First-principles data

Calculations on MgCa2N2 (C2/m) with WC yield a theoretical band-gap energy of 0.35 eV.